Calculated properties

Formula & Symmetry & Theory & Remark & Net magnetic moment [μB/atom] \\
\hline
Cs$_3$Sb$_7$ & No. 186 & DFT-r2SCAN & - & 0.00 \\
K3AlH6 & P21/c & DFT-r2SCAN & - & 0.00 \\
K$_2$Ti$_3$F$_{11}$ & No. 38 & r2SCAN+U & - & 0.00 \\
PrBiTe & No. 129 & DFT-r2SCAN & 4f moments left out & 0.00 \\
Cu4TiS4 & I-42m & r2SCAN+rVV10 & - & 0.00 \\
Pd5CdAs & P4/mmm & DFT-r2SCAN & - & 0.00 \\
Rb2Li8Be2O7 & Cm & DFT-PBE & - & 0.00 \\
Sr$_2$CuO$_2$F$_2$ & No. 64 & DFT-r2SCAN & - & 0.00 \\
K$_2$Na$_2$SiSe$_4$ & No. 81 & r2SCAN+rVV10 & - & 0.00 \\
Sr$_2$BN$_2$F & No. 62 & DFT-r2SCAN & - & 0.00 \\
K$_2$MnCrO$_4$ & No. 82 & DFT-PBE & - & 0.38 \\
TlAlF$_6$ & No. 163 & PBE0 & - & 0.00 \\
spinel-like CoLiO2 & - & DFT-HSE06 & - & 0.00 \\
K$_2$MnS$_2$ & No. 72 & DFT-HSE06 & - & 0.00 \\
Mn2F5 & C2/m & PBE+U & - & 0.00 \\
Ba3Fe2O6 & Imm2 & r2SCAN+U & - & 0.00 \\